Computed values

| compound | symmetry | system | method | calculated E_gap [eV] |
|---|---|---|---|---|
| CaGeO3 perovskite | Pnma, #62 | -0.5% [001] uniaxial strain | HSE06 | 3.95 |
| Hf2BTe | R-3m, #166 | - | HSE06 | 0.00 |